Calculated properties

LAK run on monoclinic Mo9B5P [C2/m], well-separated dopants finished: D(E) averaged from about 0.4 eV below to about 0.4 eV above EF = 0.539 states/eV per atom
rSCAN run on cubic PtCuNi [F-43m], neutral missing platinum atom (v_Pt), calculated in a cell of 24 atoms (remark: doubtful) finished: D(E) averaged from about 0.4 eV below to about 0.4 eV above EF = 1.004 states/eV per atom, degree of spin polarisation around EF = -58.57 %
PBE run on Hf2Ta3C5 [C2/m], neutral Ta vacancy (site 2 of 2), 30-atom cell finished: D(E) averaged from about 0.4 eV below to about 0.4 eV above EF = 0.234 states/eV per atom
r2SCAN+D4 run on trigonal Ag9InGaBi [P3], neutral interstitial silver (Ag_i), calculated in a cell of 36 atoms finished: D(E) averaged from about 0.4 eV below to about 0.4 eV above EF = 0.278 states/eV per atom
r2SCAN run on Ga3BP3Sb [Pmm2], N substituting for P (site 3 of 3), 1 in 12 finished: D(E) averaged from about 0.4 eV below to about 0.4 eV above EF = 0.178 states/eV per atom
r2SCAN run on trigonal W2MoCrN4 [P-3m1], substitutional vanadium impurity at the chromium site, substituted fraction x = 1/4 (remark: doubtful) finished: D(E) averaged from about 0.4 eV below to about 0.4 eV above EF = 0.343 states/eV per atom, degree of spin polarisation around EF = -2.51 %, total spin magnetic moment of the cell = 5.468 Bohr magnetons, largest local spin magnetic moment μ_spin = 2.185 Bohr magnetons
r2SCAN run on Mn5Si3-type Y5Si3, substitutional bismuth impurity at the silicon site (Bi_Si), doped with 16.7% bismuth finished: D(E) averaged from about 0.4 eV below to about 0.4 eV above EF = 0.577 states/eV per atom
PBE run on triclinic HfZrN2 [P-1], neutral interstitial hydrogen (H_i), calculated in a cell of 32 atoms finished: D(E) averaged from about 0.4 eV below to about 0.4 eV above EF = 0.312 states/eV per atom